Calculated properties

Crystal & Case & Functional & Remark & Stable charge with the Fermi level at the VBM of Si0.75Ge0.25 [e] & Stable charge with the Fermi level at the CBM of Si0.75Ge0.25 [e] \\
\hline
Zn on Si's site near the interface of pseudomorphic Si0.75Ge0.25 on Si(001) & 2.0 Å into the Si from interface 1, at a site bonded to 4 Si & HISS & one site in one model; shallow levels aren't counted & 0.00 & -2 \\